Task: estimate the DFT-r2SCAN result for a (111)-oriented surface of K$_{2}$(H$_{6}$TeO$_{6}$)(SeO$_{4}$) in C2/c (KH$_{2}$ termination above K, from the bulk band edges).
Answer: ionization energy 6.68 eV

Task: estimate the DFT-HSE06 result for the (010) surface of Pb2ZrTiO6 in Cm (ending in half a plane of O over Pb2ZrTiO2, from the bulk band edges).
Answer: ionization energy 6.82 eV

Task: estimate the DFT-HSE06 result for YSc$_{5}$N$_{6}$ (111) in C2/m (Sc$_{2}$N$_{2}$ termination above YScN$_{2}$, from the bulk band edges).
Answer: ionization energy 3.90 eV

Task: estimate the r²SCAN+U result for the (001) surface of NiV2O6·4H2O in C2/c (ending in H over O (out of VO2H2), O, VOH2 (out of VO2H2) and 2 O, from the bulk band edges).
Answer: ionization energy 7.51 eV

Q: What does DFT-HSE06 give for a (11$\bar{2}$0)-oriented surface of nowackiite (Cu$_{6}$Zn$_{3}$As$_{4}$S$_{12}$) (As termination above S and ZnS, from the bulk band edges)?
A: The ionization energy is 5.56 eV.

Q: What does DFT-HSE06 give for the (110) surface of ZnAs2 in P21/c (ending in 2 Zn over As, from the bulk band edges)?
A: The ionization energy is 4.70 eV.

Q: What does r²SCAN+rVV10 give for the (001) surface of AgCd2AlSe4 in I-42m (ending in half a plane of Cd over 2 Se, from the bulk band edges)?
A: The ionization energy is 5.69 eV.

Task: estimate the DFT-HSE06 result for YBi(AsO$_{4}$)$_{2}$ (101) in I$\bar{4}$m2 (Y termination above 2 O, from the bulk band edges).
Answer: ionization energy 6.06 eV

Task: estimate the r²SCAN+rVV10 result for Ag$_{3}$InAl$_{2}$Se$_{6}$ (103) in I$\bar{4}$ (3 Ag termination above Se, from the bulk band edges).
Answer: ionization energy 5.75 eV

Q: What does DFT-r2SCAN give for a (001)-oriented surface of CaNi$_{2}$O$_{3}$(O$_{2}$) in Pmmn (2 O termination above Ca and O, from the bulk band edges)?
A: The ionization energy is 6.24 eV.

Task: estimate the r²SCAN+U result for the (001) surface of Ca2CoIrO6 in P21/c (ending in half a plane of Ca2O2 over 2 O, CoIr, 2 O, Ca2O2 and 2 O, from the bulk band edges).
Answer: ionization energy 3.97 eV

Task: estimate the DFT-r2SCAN result for the (210) surface of Ca6HfO8 in Fm-3m (ending in O over Ca2HfO2, from the bulk band edges).
Answer: ionization energy 5.39 eV

Q: What does DFT-HSE06 give for the (001) surface of In2GeS4 in Pnma (ending in S over S, from the bulk band edges)?
A: The ionization energy is 6.13 eV.

Q: What does DFT-r2SCAN give for the (01-12) surface of CaGa2As2 in R-3m (ending in half a plane of Ca over Ga, from the bulk band edges)?
A: The ionization energy is 2.37 eV.

Task: estimate the DFT-r2SCAN result for Nd$_{3}$ReO$_{7}$ (101) in Cmcm (O termination above O and O, from the bulk band edges) (remark: 4f levels left out).
Answer: ionization energy 3.78 eV

Task: estimate the DFT-HSE06 result for the (010) surface of C14H18Cu2N2O14 in P-1 (ending in H (out of HO) over CH (out of CuCHO), 2 H, C, HO2N, 2 H, ON (out of HO2N), C, half a plane of H and CuCHO, from the bulk band edges).
Answer: ionization energy 6.67 eV

Task: estimate the DFT-HSE06 result for the (010) surface of Sr6Se5S in C2/m (ending in Sr2Se2 over Sr2SeS, from the bulk band edges).
Answer: ionization energy 5.27 eV

Q: What does DFT-r2SCAN give for ScCrN$_{2}$ (11$\bar{2}$6) in R$\bar{3}$m (N termination above ScCr, from the bulk band edges)?
A: The ionization energy is 4.22 eV.

Task: estimate the DFT-r2SCAN result for Ti$_{6}$Ga$_{2}$O (100) in Fm$\bar{3}$m (Ti$_{4}$O termination above Ti$_{2}$Ga$_{2}$, from the bulk band edges).
Answer: ionization energy 4.13 eV

Q: What does r²SCAN+rVV10 give for GeAs$_{2}$Se$_{4}$ (10$\bar{1}$4) in R$\bar{3}$m (Se termination above As, from the bulk band edges)?
A: The ionization energy is 4.99 eV.

Task: estimate the DFT-HSE06 result for AgIn$_{3}$P$_{2}$Se$_{2}$ (001) in P$\bar{4}$m2 (a half-occupied layer of Ag termination above Se, from the bulk band edges).
Answer: ionization energy 5.50 eV

Task: estimate the DFT-HSE06 result for the (015) surface of CdZnSe2 in Pnma (ending in Zn over Se, from the bulk band edges).
Answer: ionization energy 5.69 eV

Task: estimate the DFT-HSE06 result for Cs$_{2}$KRh(CN)$_{6}$ (010) in P2$_{1}$/c (N termination above CN and C, from the bulk band edges).
Answer: ionization energy 8.71 eV

Q: What does DFT-HSE06 give for K$_{2}$SrNb$_{6}$Cl$_{18}$ (10$\bar{1}$1) in R$\bar{3}$ (a half-occupied layer of Sr termination above Cl, from the bulk band edges)?
A: The ionization energy is 5.30 eV.